According to PET-OMat-S (machine-learned potential), Hf₂Zr₂FeNiAs₂ (Pm) has an energy of mixing from Zr4FeNiAs2 and Hf4FeNiAs2 in the Pm structure of 3.668 meV/atom.
At the DFT (LDA) level, MgZn₂S₂Se (Imm2) shows a mean electronic relative permittivity of 5.771 and a long-wavelength refractive index (mean over directions) of 2.402.
According to r²SCAN+D3(BJ), SbSe (C2/m) has a volume of 29.2 Å³ per atom.
At the DFT-r2SCAN level, Ga₄AsP₂Bi (P-42m) shows a density of 5.532 g/cm³, a mean distance to the nearest neighbour of 2.448 Å, a lattice constant a of 5.716 Å, a lattice constant c of 5.740 Å, a mean distance from As to its 4 nearest neighbours of 2.478 Å and a mean distance from P to its 4 nearest neighbours of 2.415 Å.
At the BEEF-vdW level, MgPtO₃(11-20) (R3c) (5.2 Å thick) shows an electron affinity of 6.25 eV.
At the r²SCAN+D3(BJ) level, RbSiH3 (P21/m) shows a hole mass (harmonic mean over directions) of 1.119 m_e.
According to DFT-r2SCAN, Pd13Al9 (P-3m1) has a density of states within about 0.4 eV of the Fermi level of 0.295 states/eV per atom.
At the DFT-r2SCAN level, Rh replacing Nb (Rh_Nb) (8-fold site) in hexagonal pentaniobium trisilicide (1 in every 20 substituted) shows a substitution energy of 0.43 eV.
According to DFT-HSE06, a neutral I vacancy defect (v_I) in BaTeI (C2/m) (30-atom supercell, referenced to the pure elements) (remark: doubtful: it includes the strain energy of another functional's geometry) has a formation energy of 2.82 eV.
According to DFT-r2SCAN, Zn replacing Li (Zn_Li) in LiTlSSe (I2₁2₁2₁) (6.25% Zn-doped) has a lattice constant a of 5.785 Å, a lattice constant b of 5.929 Å, a lattice constant c of 11.91 Å, a mean distance from the doped site to its 4 nearest neighbours of 2.412 Å and a change in volume per atom of 0.286 %.
At the DD-r²SCANH level, Bi replacing Ag (Bi_Ag) in chalcopyrite silver aluminum sulfide (1 in every 8 substituted) shows a theoretical gap between filled and empty levels of 1.815 eV.
According to DFT-PBEsol, the (100) surface of Ba3Ge4 (Immm) (4.2 Å film) has a surface energy of 0.61 J/m².
At the DFT-PBEsol level, Ca₂ZrO₄(010) (Pbam) (9.8 Å thick) shows an electron affinity of 1.52 eV.
According to r²SCAN+D3(BJ), an isolated sheet of Zr₂NbSe₆ (C2/m) (number of layers: 2) has a work function of 5.24 eV.
According to DFT-PBEsol, HfNb2CN2 (I4mm) has a density of states within about 0.4 eV of the Fermi level of 0.306 states/eV per atom.
At the SevenNet-l3i5+D3(BJ) (machine-learned potential) level, a neutral O vacancy defect (v_O) (site 2 of 3) in SrCaGa₄O₈ (Imm2) (28-atom supercell, referenced to the pure elements) shows a formation energy of 3.91 eV.